Simulation summary

CuCd2As2O8 (space group P-1, No. 2) was studied in rev-vdW-DF2+U, where its largest spin moment on one atom equals 0.695 μB.